{"formula": "ordered W0.5Mo0.5S0.5Se1.5", "sg": "P2_1/m, No. 11", "case": "two-dimensional (2D) nanosheet, 2L", "xc": "rVV10", "directionally averaged hole effective mass (harmonic mean) [m₀]": 1.044}
{"formula": "KLaSSe", "sg": "R3m, No. 160", "xc": "r2SCAN+SOC", "directionally averaged hole effective mass (harmonic mean) [m₀]": 0.802}
{"formula": "Al5AsP3Sb", "sg": "Cm", "xc": "r²SCAN", "directionally averaged hole effective mass (harmonic mean) [m₀]": 0.348, "Hill shear modulus [GPa]": 46.03, "aggregate Young's modulus Y (VRH) [GPa]": 115.7, "energy relative to the composition-weighted average of Al5As4Sb and Al5P4Sb in their Imm2 forms [meV per atom]": 2.367, "Voigt-Reuss-Hill Poisson ratio ν_VRH": 0.256, "calculated Vickers hardness (empirical relation) [GPa]": 6.950}
{"formula": "H2InCl5", "sg": "P1", "xc": "r2SCAN+D3(BJ)", "directionally averaged hole effective mass (harmonic mean) [m₀]": 1.852}
{"formula": "ordered Sn0.5Si0.5O2", "sg": "Pmmm, No. 47", "xc": "revTPSS", "directionally averaged hole effective mass (harmonic mean) [m₀]": 1.653}
{"formula": "Cs2CuMnI5Cl", "sg": "Fmm2", "xc": "GGA-PBEsol", "directionally averaged hole effective mass (harmonic mean) [m₀]": 0.524, "highest zone-center phonon frequency of the computed cell [cm⁻¹]": 331.3, "maximum spin magnetic moment on a single atom [Bohr magnetons]": 3.713}
{"formula": "HgMg2S2Se", "sg": "Cm, No. 8", "xc": "WC", "directionally averaged hole effective mass (harmonic mean) [m₀]": 0.288}
{"formula": "carborundum", "sg": "P4_2/mnm, No. 136", "measured": "SiC (phase not stated): hole mass 1 m_e (mean value), shear modulus 179 GPa (ceramic, 293 K, sintered); SiC (α, P63mc): Young's modulus 430 GPa (ceramic, extrapolated to zero porosity)", "xc": "GFN1-xTB (tight binding)", "directionally averaged hole effective mass (harmonic mean) [m₀]": 1.253, "Hill shear modulus [GPa]": 108.5, "aggregate Young's modulus Y (VRH) [GPa]": 274.2, "elastic tensor component C11 [GPa]": 343.9, "elastic tensor component C12 [GPa]": 99.65, "elastic tensor component C13 [GPa]": 112.8}